Simulation summary

ScSi in Cmcm, 0.2 at.% excess Sc by RPBE + dilute-defect thermodynamics (remark: the same calculation in r2SCAN missed its lab check on diffusion in compounds) => effective activation energy at 300 °C of diffusion by the Sc vacancy, formation plus migration (along a) 5.60 eV, effective activation energy at 300 °C of diffusion by the Sc antisite-vacancy pair, formation plus migration (along a) 3.02 eV, effective activation energy at 300 °C of diffusion by the Sc interstitial, formation plus migration (along a) 4.72 eV, effective activation energy at 300 °C of diffusion by the Si interstitial, formation plus migration (along a) 6.03 eV